Simulation summary

Zr$_{3}$Co$_{2}$Si$_{4}$ (C2/m, monoclinic), point defect Hf$_\text{Zr}$ (8-fold site), Hf doping level: 16.7% by r2SCAN meta-GGA => a 9.938 angstrom, unit-cell edge length b 3.864 angstrom, c 7.491 angstrom, average nearest-neighbor distance at the 8-coordinate dopant site 2.881 angstrom, ΔV$_{atom}$/V$_{atom}$ -0.408 %